First-principles data

1. (001)-oriented tetragonal AuInTe2 surface (I-42m), 13.8 Å film: HSEsol electron affinity 4.09 eV